| formula | symmetry | method | calculated volume deformation potential aV of the bandgap [eV] | pressure derivative of the band gap [meV per GPa] | calculated direct-gap volume deformation potential aV [eV] |
|---|---|---|---|---|---|
| RbBaTiTaO6 | R3m | r2SCAN meta-GGA | 6.86 | -59.9 | 6.86 |
| Co2Al4O9 | P-3c1 | r2SCAN meta-GGA | -2.20 | 8.4 | -2.21 |